| crystal | symmetry | case | method | remark | result |
|---|---|---|---|---|---|
| PtTe | R-3m | - | r²SCAN+rVV10 | - | bulk modulus B 68 GPa |
| Tl<sub>2</sub>Bi<sub>2</sub>SnO<sub>6</sub> | P-3 | - | r²SCAN+rVV10 | - | density ρ 8.29 g/cm³; energy relative to the most stable decomposition products 73 meV per atom; energy of cohesion 4.04 eV per atom |
| NaCa<sub>3</sub>C<sub>16</sub>Cl<sub>3</sub> | P3m1 | - | r²SCAN+rVV10 | - | enthalpy of formation -0.51 eV per atom |
| BaCd<sub>4</sub>Al<sub>12</sub>Se<sub>9</sub>S<sub>12</sub> | Cmm2 | - | r²SCAN+rVV10 | - | bulk modulus B 36 GPa |
| Ca11Al14O32 | C2 | - | DD-RSH-CAM | - | computed excess of the smallest direct bandgap over the fundamental bandgap at the DD-RSH-CAM level 0.00 eV |
| CsCuTiTe3 | Cmcm | - | r²SCAN+rVV10 | - | net spin moment 0.00 Bohr magnetons per atom |
| CaMgAl<sub>2</sub>Si<sub>2</sub>N<sub>6</sub> | P1 | - | DFT-r2SCAN | - | bulk modulus B 187 GPa |
| Mg<sub>2</sub>ZnWN<sub>4</sub> | Pmn2<sub>1</sub> | (010) surface | r²SCAN+rVV10 | - | γ<sub>surf</sub> 1.41 J/m^2 |
| Co<sub>2</sub>Ni<sub>7</sub>Si<sub>3</sub> | P4/mmm | - | DFT-r2SCAN | the magnetic order is undecided | net spin moment 0.00 Bohr magnetons per atom |
| Tb4TaAl12 | Im-3m | - | DFT-r2SCAN | - | atomic volume 19.6 Å^3/atom |
| La<sub>2</sub>Zr<sub>3</sub>N<sub>4</sub> | R-3m | - | DFT-r2SCAN | - | atomic volume 16.0 Å^3/atom |
| MgZrN<sub>2</sub> | Fd-3m | neutral N monovacancy (V<sub>N</sub>) | DFT-r2SCAN | - | vacancy-induced change in total magnetic moment 0.00 Bohr magnetons |
| Mn<sub>3</sub>H<sub>13</sub>P<sub>7</sub>O<sub>17</sub> | P1 | - | r²SCAN+U+rVV10 | the magnetic order is undecided | net spin moment 0.00 Bohr magnetons per atom |
| Cs<sub>4</sub>Sc<sub>14</sub>S<sub>21</sub> | C2/m | - | r²SCAN+rVV10 | - | net spin moment 0.00 Bohr magnetons per atom |
| wurtzite-derived Mg2SbN3 | Cmc21 | - | DFT-HSE06 | - | computed lowest direct bandgap 2.70 eV; computed band gap with SOC 2.70 eV |
| Ta2PtC | P63/mmc | (10-12) surface | DFT-r2SCAN | - | WF 3.96 eV |
| LiSiSe<sub>2</sub> | P-1 | - | DFT-r2SCAN | - | atomic volume 22.7 Å^3/atom |
| MAX-phase Ti<sub>2</sub>GaC | - | (10-10) surface | DFT-r2SCAN | - | γ<sub>surf</sub> 2.01 J/m^2 |
| Sc<sub>3</sub>RuBr<sub>4</sub> | Pnma | - | DFT-r2SCAN | - | G 12 GPa; Young modulus 29 GPa |
| Ge<sub>8</sub>AsTe | Cmc2<sub>1</sub> | (001) surface | r²SCAN+D4 | - | γ<sub>surf</sub> 0.12 J/m^2 |
| SiSe | Pnma | no spin | DFT-r2SCAN | - | density ρ 3.85 g/cm³; energy of cohesion 3.55 eV per atom |
| Ba<sub>2</sub>Hf<sub>6</sub>N<sub>9</sub> | P-31m | (0001) surface | DFT-r2SCAN | - | γ<sub>surf</sub> 0.41 J/m^2 |
| Pb<sub>2</sub>HfO<sub>4</sub> | I4/mmm | - | DFT-r2SCAN | - | elongation ratio of the Wulff shape 1; flatness of the equilibrium crystal shape 3.79; Wulff area ratio A<sub>hkl</sub>/A<sub>total</sub> for the dominant form 60 %; formation energy ΔE<sub>f</sub> for a 5 nm crystallite -2.207 eV per atom |
| BaNbCN | Cmce | - | DFT-r2SCAN | - | enthalpy of formation -0.65 eV per atom |